DFT results

| Crystal | System | Method | Remark | log10 of the net rate per site in s⁻¹ at 150 °C, for this reaction in the absence of competing ones | log10 of the net rate per site in s⁻¹ at 250 °C, for this reaction in the absence of competing ones | log10 of the net rate per site in s⁻¹ at 350 °C, for this reaction in the absence of competing ones |
|---|---|---|---|---|---|---|
| dried amorphous SiO2, with strained, exposed Si and 1.4 free OH per nm² | reaction Ru(tmm)(CO)3 → Ru(tmm)(CO)2* + CO (Ru(tmm)(CO)3 = tricarbonyl(trimethylenemethane)ruthenium) at a full inhibitor layer of aniline (bound by aniline → C6H6N* + H*; 1.4 per nm²), 1.45 nm² cell, gas at 10 Pa | transition-state theory on optB88-vdW//r2SCAN+rVV10 | not checked against measurements; an unconfirmed saddle; one patch of a glass that a learned potential made; the slab has a lower form; with estimated vibrations | -11.9 | -9.8 | -8.4 |